First-principles data

1. Ag2Au8In (space group C2/m): DFT-r2SCAN average volume per atom 18.7 Å³/atom
2. Pd4AuCd (space group C2/m): r2SCAN, with independent particles film extinction coefficient at 248 nm 1.83, film RI at 248 nm 1.42